First-principles data

[r2SCAN] NaKIn2O2 in Cm: average nearest-neighbor distance at the 3-coordinate Na site = 2.504 Å